Within r²SCAN+rVV10, a Co atom (bonded to N and 3 C) of intact adsorbed Co(CO)3(NO) on hydroxylated monoclinic HfO2(-111) surface (2.3 terminal OH/nm², 2.3 bridging OH/nm²) (0.76 nm⁻² coverage) (remark: a bond of the surface opens) is found to have a bond length Co-N of 1.63 Å, a shortest bond length Co-C of 1.73 Å, a longest bond length Co-C of 1.90 Å and a height above the adsorbate-free surface's top heavy atom of 1.5 Å.